Computed values

[GGA-PBE] As1 In5 P4 (space group Imm2) (remark: doubtful: the gap is so narrow that the bands may be inverted): average electron effective mass = 0.02 m_e
[GGA-PBEsol] F5 Li2 Na3 (space group R-3m), uniaxial [0001] strain of +4.5%, laterally clamped: average electron effective mass = 0.67 m_e